Computed values

Task: estimate the r²SCAN on r²SCAN+rVV10 geometries result for a surface Ru atom (bonded to H, 6 Al and 4 Ru; 0.1 Å above the adsorbate-free surface's top heavy atom) beside intact adsorbed SiMe4 on clean RuAl(110) slab (coverage 1.00 per nm²).
Answer: ground-state QTAIM charge of Ru -1.71 e and final-state Bader charge of Ru, including the core-hole charge -1.53 e

Q: What does r²SCAN on r²SCAN+rVV10 geometries give for a surface Ru atom (bonded to O, H and 9 Ru; 1.2 Å below the adsorbate-free surface's top heavy atom; one of 3 alike) beside intact adsorbed SiH(NMe2)3 on O-precovered Ru(0001) (0.25 ML, hcp sites, 2×2) (coverage 0.99 per nm²) (remark: at best metastable, as a reacted form is lower)?
A: The ground-state QTAIM charge of Ru is 0.24 e and the final-state Bader charge of Ru, including the core-hole charge is -0.07 e.

Q: What does r2SCAN give for an interstitial Ru impurity in carbon-doped silicon oxide (SiCOH) with 2 CH3 per 3 Si (charge +1, mean over cells' lowest sites) (remark: the glass is a bond-switching model)?
A: The Bader partial charge of ruthenium is 0.78 e and the N↑ − N↓ is 3 μB.

Q: What does r2SCAN give for ruthenium diffusion via vacancies in N3Nb4 (I4/mmm, tetragonal) (on Nb's site, paired with a vacancy of Nb)?
A: The Bader atomic charge of ruthenium in the transition-state configuration is 0.26 e, the magnetic moment of Ru at the transition state is 0.0 μB, the defect relaxation volume in the saddle-point configuration is -5.5 Å3 and the d_min(Ru-N) at the TS is 2.09 Å.

Q: What does r2SCAN give for Ru replacing Cu at the peak of the γ-surface path for a 1/6[11-2] displacement on (111) in Cu (Fm-3m, cubic)?
A: The Q_Bader(Ru), site nearest the fault plane is -0.24 e, the shortest interatomic distance from Ru at the site adjacent to the fault plane (closest site) is 2.506 Å, the Q_Bader(Ru), far from the fault is -0.24 e, the dNN(Ru) far from the fault is 2.556 Å and the defect relaxation volume away from the fault, in the bulk-like region is 3.0 Å3.

Task: estimate the r2SCAN result for an isolated Ru atom dissolved in a-SiO2 (OH:Si = 1:6) (charge +3, mean over cells' lowest sites) (remark: the glass is a bond-switching model).
Answer: Bader partial charge of ruthenium 1.64 e and N↑ − N↓ 2.3 μB

Task: estimate the r2SCAN result for interstitial Ru in amorphous W2N (relaxed from the largest voids, mean over sites) (remark: a learned potential made the glass).
Answer: QTAIM charge of Ru at the equilibrium position -0.18 e, V_Bader(Ru) at the energy minimum 16.1 Å3, magnetic moment of Ru at rest (not at a saddle point) 0.0 μB and nearest-neighbour distance from Ru at its equilibrium position 2.15 Å

Task: estimate the r2SCAN result for a Ru_O center in IrO2 (P42/mnm, tetragonal).
Answer: partial charge on ruthenium from Bader analysis 0.78 e, μ(Ru) 1.33 μB, trace of the relaxation volume tensor 11.8 Å3, closest Ru-O contact 2.18 Å and closest Ru-Ir contact 2.22 Å

Q: What does r2SCAN give for interstitial Ru in amorphous MgSiO3 (charge 0, mean over cells) (remark: a learned potential made the glass)?
A: The Bader charge on the ruthenium (Ru) atom at the migration transition state is 0.00 e, the transition-state total magnetic moment for migration is 2 μB, the nearest-neighbor distance of Ru at the transition state of migration is 2.09 Å and the host strain energy at the saddle point of the hop is 2.54 eV.

Q: What does r2SCAN give for an extra Ru atom in borophosphosilicate glass with 3 B and 2 P per 14 Si (charge +1, mean over cells) (remark: the glass is a bond-switching model)?
A: The Bader charge of Ru at the start of migration is 0.81 e, the N↑ − N↓ in the initial state of migration is 3 μB, the nearest-neighbor distance of Ru in the initial state of migration is 2.20 Å and the network deformation energy of the glass in the initial configuration of the diffusion hop is 0.33 eV.

Task: estimate the r2SCAN result for an extra Ru atom in phosphosilicate glass with one P to eight Si (charge 0, mean over cells' lowest sites) (remark: the glass is a bond-switching model).
Answer: Bader partial charge of ruthenium 0.62 e and N↑ − N↓ 2 μB

Task: estimate the r2SCAN result for interstitial Ru in amorphous Zr2Al2O7 (charge +4, mean over cells' lowest sites) (remark: a learned potential made the glass).
Answer: Bader partial charge of ruthenium 1.82 e and N↑ − N↓ 2 μB